DFT results

With ωB97M-V//r2SCAN+rVV10, we obtain for thiophene adsorbed on α-cristobalite SiO2(101) with 4.9 single silanols per nm² (molecular adsorption, coverage 0.61 nm⁻²) (remark: the same calculation in r2SCAN+rVV10 missed its lab check) an adsorption energy E_ads (negative = exothermic) of -0.56 eV.